- amorphous Ga-Zn mixed oxide with a molar Ga-to-Zn ratio of 5:1, Ga atom (bonded to 4 O; 3.22 Å from the defect) at interstitial H (charge -1; as H on metal; nearest metals Ga at 1.6 Å, Ga at 2.7 Å, Ga at 3.2 Å, Ga at 3.2 Å and Zn at 3.4 Å): r2SCAN (remark: not checked against measurements; a learned potential made the glass; usually not the lowest form at this charge; includes a lasting rearrangement of the glass; without the cell's charged background, about 0.2 eV higher per unit of positive charge; with the core hole its sign may differ) initial-state Ga 1s core-level binding energy shift relative to the Ga average in the defect-free film 0.15 eV, initial-state gallium 1s core-electron binding energy minus that of the same atom without the defect -0.01 eV
- amorphous Ga-Zn mixed oxide with a molar Ga-to-Zn ratio of 2:1, Ga atom (with a share of the trapped electrons; neighbours O at 1.88 and 2.14 Å; H at 1.61 Å; nearest metal Zn at 2.46 Å; 1.19 Å from the defect) at an O vacancy with one H 2.2 Å away (charge -1; as H on metal; the missing O was bonded to 2 Ga and 1 Zn; the metals nearest to the vacant site are Ga at 1.2 Å, Zn at 1.9 Å, Ga at 2.4 Å, Ga at 2.7 Å and Zn at 3.1 Å): r2SCAN (remark: not checked against measurements; a learned potential made the glass; metals trap two of the electrons; without the cell's charged background, about 0.2 eV higher per unit of positive charge; with the core hole its sign may differ) initial-state Ga 1s core-level binding energy shift relative to the Ga average in the defect-free film 0.01 eV, initial-state gallium 1s core-electron binding energy minus that of the same atom without the defect -0.33 eV
- am-Ga2O3, Ga atom (neighbours O at 1.78, 1.80, 1.87 and 1.90 Å; nearest metal Ga at 2.99 Å; 2.41 Å from the defect) at interstitial H (charge +1; as a hydroxyl; nearest metals Ga at 2.4 Å, Ga at 2.4 Å, Ga at 2.8 Å, Ga at 3.0 Å and Ga at 3.3 Å): r2SCAN (remark: not checked against measurements; a learned potential made the glass; without the cell's charged background, about 0.2 eV higher per unit of positive charge; with the core hole its sign may differ) initial-state Ga 1s core-level binding energy shift relative to the Ga average in the defect-free film 0.29 eV, initial-state gallium 1s core-electron binding energy minus that of the same atom without the defect 0.43 eV